tetragonal Sr4CdO5 in No. 139 / GGA-PBEsol / Hill shear modulus: 57.18 GPa / Young's modulus (Voigt–Reuss–Hill average): 143.4 GPa / elastic tensor component C11: 168.0 GPa / elastic tensor component C12: 65.02 GPa / elastic tensor component C13: 54.84 GPa
rhombohedral La2IrTe in No. 166 / PET-OMat-S (machine-learned potential) / Hill shear modulus: 25.46 GPa / Young's modulus (Voigt–Reuss–Hill average): 67.00 GPa / elastic tensor component C11: 91.46 GPa / elastic tensor component C12: 37.62 GPa / elastic tensor component C13: 47.91 GPa / elastic tensor component C33: 98.47 GPa
half-Heusler ScPtSb in F-43m / GGA-PBEsol / Hill shear modulus: 59.10 GPa / Young's modulus (Voigt–Reuss–Hill average): 153.3 GPa / elastic tensor component C11: 190.3 GPa / elastic tensor component C12: 93.39 GPa / elastic tensor component C44: 67.50 GPa / highest Γ-point phonon frequency of the simulation cell: 257.9 1/cm
tetragonal Zr4CoPd in No. 123 / EAM (force field) / Hill shear modulus: 34.06 GPa / Young's modulus (Voigt–Reuss–Hill average): 93.55 GPa / elastic tensor component C11: 145.8 GPa / elastic tensor component C12: 99.39 GPa / elastic tensor component C13: 120.0 GPa / elastic tensor component C33: 145.5 GPa